| Crystal | Symmetry | System | Functional | Remark | Result |
|---|---|---|---|---|---|
| gallium nitride | - | Mo in an interstitial position, charge +3, spin 3/2, about Cs symmetry, nucleus: Ga with 4 N at 1.93 to 2.00 Å, 3.68 Å from the atom with the most spin, mean of 2 alike | hybrid DFT (HSE06) | - | quadrupole coupling eQVzz/h of ⁶⁹Ga 15.7 MHz; field-gradient asymmetry η 0.27; net spin on the atom (in its Voronoi cell) 0.009 electrons; net s spin on the atom (in its PAW sphere) 0.003 electrons; net p spin on the atom (in its PAW sphere) 0.005 electrons; net d spin on the atom (in its PAW sphere) 0.002 electrons |
| beta-Ga2O3 | C2/m | F on O's site next to Li on Ga's site, charge +1, spin 1, on the Ga site with 4 O at a mean 1.84 Å and the O site with 3 Ga at a mean 1.91 Å, about Cs symmetry, nucleus: Ga with 6 O at 1.93 to 2.07 Å, 2.01 Å from the atom with the most spin, mean of 2 alike | r2SCAN on HSE06 geometries | the sign means little, as η is near 1 | quadrupole coupling eQVzz/h of ⁶⁹Ga 10.1 MHz |